bixbyite In2O3 (Ia-3), Mg on In's site next to a vacancy of In, charge -1, spin 1/2, on the In site with 6 O at a mean 2.18 Å and the In site with 6 O at a mean 2.19 Å, about C1 symmetry, nucleus: In with 6 O at 2.14 to 2.42 Å, 3.28 Å from the atom with the most spin
functional: DD-PBE0 on HSE06 geometries
remark: the isotropic part lacks core polarization
indium-115 isotropic HFC constant: -30.0 MHz
axial component of the ¹¹⁵In hyperfine tensor, (A∥ − a_iso)/2: 0.66 MHz

InGaZnO4 (P2/m), Li on Zn's site, Ga and Zn ordered in rows, charge 0, spin 1/2, about C1 symmetry, nucleus: In with 6 O at 2.14 to 2.26 Å, 3.11 Å from the atom with the most spin
functional: HSE06
remark: the isotropic part lacks core polarization
indium-115 isotropic HFC constant: -15.5 MHz
axial component of the ¹¹⁵In hyperfine tensor, (A∥ − a_iso)/2: -0.53 MHz